1. Mg<sub>2</sub>Pd<sub>3</sub>Pt<sub>9</sub>Sc<sub>2</sub> (Cm), Cm ordered phase, 33% dissimilar pairs: HSE06 density of states within about 0.4 eV of the Fermi level 0.610 states/eV per atom